{"compound": "Σ17 [001] symmetric tilt grain boundary on the (530) plane of diamond-type C", "method": "r2SCAN", "largest interstitial site radius, taken to the nearest atomic centre rather than the atom's surface [angstrom]": 1.67}
{"compound": "a shorted capacitor of tetragonal (P4mm) PbTiO3 (001) between Pt(001) electrodes", "system": "9 cation planes thick, ending in PbO, fcc Pt strained to fit the film, abrupt single-domain model, planes counted from the interface that the polarization points away from", "method": "r2SCAN+rVV10", "remark": "not checked against measurements", "DOS at the Fermi level in cation layer 7 [per eV per cation]": 0.0016, "DOS at the Fermi level in cation layer 8 [per eV per cation]": 0.010, "DOS at the Fermi level in cation layer 9 [per eV per cation]": 0.068}
{"compound": "amorphous InGaZnO4", "system": "Ga atom (bonded to 4 O; 2.58 Å from the defect) at an O vacancy holding two H (charge +2; as one H on metal and a hydroxyl; the missing O was bonded to 2 In, 1 Ga and 1 Zn; nearest metals In at 2.0 Å, Zn at 2.1 Å, Ga at 2.3 Å, In at 2.8 Å and Zn at 3.2 Å)", "method": "LAK on r2SCAN geometries", "remark": "such values missed their lab check; a learned potential made the glass; the sign means little, as η is near 1", "C_Q(⁷¹Ga) [MHz]": -19.0}
{"compound": "beta-Si3N4", "space_group": "P63/m", "system": "In on Si's site, charge -1, no free-carrier scattering, averaged over directions", "method": "r2SCAN + T-matrix and Boltzmann transport", "remark": "this method missed its lab check on dopants that give free carriers; the defect's scattering is probably a little low; may not be converged in the phonon mesh; this method makes the pure crystal's conductivity far too high", "k_L (300 K, defect conc. 1e17 cm⁻³) [W/(m K)]": 203, "lattice component of the thermal conductivity at 300 K with 1 × 10¹⁸ defects per cm³ [W/(m K)]": 192, "lattice thermal conductivity at 300 K for a defect concentration of 1 × 10¹⁹ cm⁻³ [W/(m K)]": 142, "phononic thermal conductivity at 300 K with 1 × 10²⁰ defects per cubic centimeter [W/(m K)]": 63.0}
{"compound": "gaseous AgO⁻", "system": "triplet, anion of: silver monoxide", "method": "ωB97M-V//ωB97X-D3(BJ)", "remark": "the singlet is spin-contaminated, so the true gap is probably about twice this", "triplet-to-singlet electronic energy change [eV]": 0.09}
{"compound": "the gas-phase ion-pair formation e⁻ + GeBr3 → GeBr2⁺ + Br⁻ + e⁻", "method": "PBE0-D3(BJ)//ωB97X-D3(BJ)", "remark": "not checked against measurements", "thermochemical threshold at 0 K [eV]": 7.88}
{"compound": "aqueous-phase [InF4(H2O)2]−", "system": "octahedral, singlet", "method": "B3LYP-D4/C-PCM with no outer waters", "d_min(In–F) [angstrom]": 2.068, "length of the longest indium–fluorine bond [angstrom]": 2.074, "length of the In–O(aqua) bond [angstrom]": 2.324}
{"compound": "SiO2(101) (α-cristobalite, single SiOH: 4.9 nm⁻²)", "system": "O atom (in C2H6InO3; bonded to O and In; accepting an H bond from O) of the adsorbed product of the step O-InMe2* + O3 → O-InMe(OOOMe)* (earlier: InMe3 binds at O-H and loses Me as CH4), coverage 0.61 per nm²", "method": "r2SCAN ΔSCF on r2SCAN+rVV10 geometries", "remark": "its lab check passed, but had no case like this; the product may have lower forms", "BE(O 1s) relative to E_vac of the surface prior to adsorption (single-line experimental calibration) [eV]": 537.92, "ΔE_B(O 1s) relative to the substrate line [eV]": -0.05, "O 1s core-level shift excluding final-state screening, relative to the same line of the substrate [eV]": 0.63, "final-state component of the O 1s CLS (referenced to the substrate line) [eV]": -0.68}
{"compound": "bare Cu(111)", "system": "surface Cu atom (bonded to 9 Cu, and to Sn of the adsorbate; level with the adsorbate-free surface's top heavy atom; one of 2 alike) beside reacted SnCl4 (split into Cl2Sn (on Cu) and 2 × Cl (on Cu)), coverage 1.14 per nm²", "method": "RPBE ΔSCF on r2SCAN+rVV10 geometries", "remark": "its lab check passed, but had no case like this; other products may be lower", "Cu 2p3/2 BE (vs. E_F, one-point calibration to experiment) [eV]": 932.89, "ΔE_B(Cu 2p3/2) relative to the substrate line [eV]": 0.08}
{"compound": "amidine formation on Ru(10-11) via Me-amd(ad) + HCOOH(ad) → HMe-amd(ad) + HCOO(ad)", "system": "HMe-amd: N,N'-dimethylacetamidine, Me-amd: N,N'-dimethylacetamidinate", "method": "optB88-vdW//rev-vdW-DF2", "remark": "the same calculation in rev-vdW-DF2 missed its lab check", "activation energy E_a (reference: reactants adsorbed separately) [eV]": 0.52}
{"compound": "amorphous HfO2 with 6.7 OH per 100 Å² of surface", "system": "reaction O-H* + HfCp(NMe2)3 → O-Hf(C5H5)(NMe2)2* + HNMe2 (HfCp(NMe2)3 = (cyclopentadienyl)tris(dimethylamido)hafnium) at a full inhibitor layer of isopropanol (bound by iPrOH + OH* → C3H7O* + H2O; 5.0 per nm²), 1.19 nm² cell, gas at 10 Pa", "method": "transition-state theory on optB88-vdW//r2SCAN+rVV10", "remark": "not checked against measurements; a surface atom is drawn up, over an unknown barrier; from a constrained structure, not a true saddle; one patch of a glass that a learned potential made; with estimated vibrations", "log10 of the forward rate constant from the adsorbed state (s⁻¹) at 250 °C": -53.7}
{"compound": "gas-phase reaction Mg(acac)2(NHMe2) → Mg(acac)2 + HNMe2", "system": "acac: acetylacetonato", "method": "a collision-limit estimate on ωB97M(2)//PBE0-D3(BJ)", "remark": "not checked against measurements", "log10 k_∞ (s⁻¹), upper bound, 200 °C": 10.2, "log10 k_∞ (s⁻¹), upper bound, 300 °C": 11.6, "log10 k_∞ (s⁻¹), upper bound, 400 °C": 12.5}
{"compound": "pristine Si(001)(2×1)", "system": "band of the antisymmetric B-H stretch of BH2 bonded to two Ge (one mode per cell) at the reacting site after the step BH3(g) → BH2* + H* (at the two atoms of one dimer (bare Ge and bare Ge)), 2.4 nm² cell", "method": "PBEsol", "remark": "the product may have lower forms", "harmonic frequency [cm⁻¹]": 2547}
{"compound": "H⁺ bound to O at the 180° (010) domain wall in orthorhombic Pca2_1 HfO2", "system": "with the tetragonal pattern reversed and the polar layers in register, which is locally Pbca, charge +1, defect at (0.25, 0.25, 0.25) of the non-polar parent's cell, 4-fold O site, one defect per 53 Å² of wall, wall moving with oxygen crossing the cation plane", "method": "LDA on r2SCAN+rVV10 geometries", "remark": "not checked against measurements", "intrinsic domain-wall motion barrier (no defect) for the same wall area [eV]": 0.840}
{"compound": "polar orthorhombic (Pca21) ZrO2 with Pb on 9.38% of the cation sites and compensating vacancies on 4.69% of the O sites", "system": "stress-free, one quasi-random Zr29Pb3O61 cell", "method": "PBEsol", "mean strain-clamped static permittivity, electronic plus ionic": 29.6, "static dielectric constant for E ∥ a (long axis), clamped cell": 24.8, "static dielectric constant along b at fixed strain": 28.5, "κ along the polar axis c (static, fixed strain)": 35.4}
{"compound": "electron-impact fragmentation of BCl2(AsH3) gas into the anion BCl2⁻ and the cation AsH3⁺", "method": "r2SCAN-D4//ωB97X-D3(BJ)", "remark": "not checked against measurements", "thermochemical threshold at 0 K [eV]": 9.09}